Calculations on monoclinic ordered GeTe0.8Se0.2 (C2/m) with HSE06 with spin–orbit coupling yield an intrinsic conductivity per relaxation time σ/τ at 900 K along the second most conductive axis of 2.8 ×10¹⁸ per Ω m s.

Calculations on Cd3Zn2TeSe4 (Imm2) with HSE06 with spin–orbit coupling yield an undoped electrical conductivity over relaxation time at 600 K of 3.3e-05 ×10¹⁸ per Ω m s.

Calculations on orthorhombic Ag3S4Sb (Pmn21) with HSE06 with spin–orbit coupling yield an undoped electrical conductivity over relaxation time at 600 K of 3.6e-05 ×10¹⁸ per Ω m s.

Calculations on orthorhombic distrontium silicide with r2SCAN with spin–orbit coupling (remark: The undoped crystal's own electrons and holes change the coefficient by 10 μV/K or more up to 10¹⁸ per cm³ at 600 K and up to 10¹⁹ at 900 K, and the second set's often at heavier doping and lower temperature too. Those values, of which some even have their sign reversed, hang on the gap, and on giving electrons and holes the same relaxation time. r2SCAN usually makes a gap too narrow) yield a conductivity-to-relaxation-time ratio (undoped, a direction, 300 K) of 6.8e-06 ×10¹⁸ per Ω m s and a b-axis electrical conductivity per relaxation time σ/τ of the undoped material at 300 K of 2.2e-05 ×10¹⁸ per Ω m s.

Calculations on orthorhombic Ba2F6Pd (Cmce) with r2SCAN with spin–orbit coupling (remark: The holes are so heavy that they may hop rather than move in bands, which the calculation assumes) yield a b-axis electrical conductivity per relaxation time σ/τ of the undoped material at 900 K of 8.4e-06 ×10¹⁸ per Ω m s and a ratio of c-axis electrical conductivity to relaxation time at 900 K without doping of 8.4e-06 ×10¹⁸ per Ω m s.

Calculations on GeNb2O6 (C2/c) with r2SCAN with spin–orbit coupling yield a σ/τ in the direction of maximum conductivity at zero doping and T = 900 K of 4.2e-05 ×10¹⁸ per Ω m s, an intrinsic conductivity per relaxation time σ/τ at 900 K along the second most conductive axis of 1.8e-05 ×10¹⁸ per Ω m s and a relaxation-time-normalized conductivity at 900 K (undoped, third-highest principal value) of 1.7e-05 ×10¹⁸ per Ω m s.

Calculations on FeOCl-type zirconium nitride iodide with HSE06 with spin–orbit coupling yield a conductivity-to-relaxation-time ratio (undoped, a direction, 900 K) of 4.1e-05 ×10¹⁸ per Ω m s, a b-axis electrical conductivity per relaxation time σ/τ of the undoped material at 900 K of 2.4e-05 ×10¹⁸ per Ω m s and a ratio of c-axis electrical conductivity to relaxation time at 900 K without doping of 3.1e-06 ×10¹⁸ per Ω m s.

With r2SCAN with spin–orbit coupling, we obtain for tetragonal AgLaO4Ti (P4/nmm) a conductivity-to-relaxation-time ratio (undoped, a direction, 900 K) of 0.00011 ×10¹⁸ per Ω m s and a ratio of c-axis electrical conductivity to relaxation time at 900 K without doping of 1.2e-05 ×10¹⁸ per Ω m s.

With r2SCAN with spin–orbit coupling, we obtain for Y3NTe3 (P21/c) an undoped electrical conductivity over relaxation time at 600 K of 1.8e-05 ×10¹⁸ per Ω m s.

With r2SCAN with spin–orbit coupling, we obtain for IrS2 (Pnma) (remark: The undoped crystal's own electrons and holes change the coefficient by 10 μV/K or more up to 10¹⁸ per cm³ at 600 K and up to 10²⁰ at 900 K, and the second set's often at heavier doping and lower temperature too. Those values hang on the gap, and on giving electrons and holes the same relaxation time. r2SCAN usually makes a gap too narrow. HSE06 gives these bands a gap of 1.11 eV) a ratio of c-axis electrical conductivity to relaxation time at 900 K without doping of 0.22 ×10¹⁸ per Ω m s.

With r2SCAN with spin–orbit coupling, we obtain for rhombohedral ordered Mg0.2Cd0.8S (R3m) an undoped electrical conductivity over relaxation time at 900 K of 7.2e-05 ×10¹⁸ per Ω m s.

Calculations on monoclinic As3Sr2Zn2 (C2/m) with HSE06 with spin–orbit coupling yield an undoped electrical conductivity over relaxation time at 300 K of 1e-05 ×10¹⁸ per Ω m s.